crystal & space group & method & remark & formation energy referenced to the P21/m phases of InSbS$_2$Se and InSbTe$_2$Se [meV per atom] \\
\hline
monoclinic InSbTeSSe & Pm & HSE06+D3(BJ) & doubtful: the cell and its end members may not have kept one structure & 64.65 \\
monoclinic In$_2$Sb$_2$Te$_3$SSe$_2$ & Pm & PET-OMat-S+D3(BJ) (machine-learned potential) & doubtful: the cell and its end members may not have kept one structure & 30.63 \\